DFT results

Rb2O6IBr [Cm], on the lattice of Cs2O6IBr by PBEsol => mean distance between the rubidium site and the 12 closest atoms 3.304 angstrom
RbGeBrI₂ [Cm, monoclinic] by PBEsol => mean distance between the rubidium site and the 12 closest atoms 4.118 angstrom